PET-MAD-S 1.6+D3(BJ) (machine-learned potential) run on PoTeSe₄ (C2) finished: heat of formation = 0.0 eV atom⁻¹
r2SCAN run on Ag₃Co (I4/mmm) (remark: not the ground state) finished: net magnetic moment μ = 0.5 μ_B/atom